RPBE predicts that Rh self-diffusion along the coincidence interface of Rh(111) with O-terminated α-quartz SiO2(0001) (matched at 13:4 surface cells, rotated by 13.9°, SiO2 strained by -1.5% and -1.5%) (remark: the same calculation in r2SCAN missed its lab check; an idealized interface; metastable, as the host can rebuild around the defect) has a migration barrier of the Rh self-interstitial (along [-101]) of 1.83 eV and a migration barrier of the Rh self-interstitial (along [1-21]) of 1.83 eV.